monoclinic Ba3Zn4Ge2 (#12), neutral B_i center, 27-atom host supercell by r2SCAN+SOC -> electronic DOS in a window of about ±0.4 eV centered on the Fermi energy 0.498 states/eV per atom
tetragonal CaPd2Ag4 (#139), neutral Pd_Ag center, 28-atom host supercell by r2SCAN+D3(BJ)+SOC -> electronic DOS in a window of about ±0.4 eV centered on the Fermi energy 0.331 states/eV per atom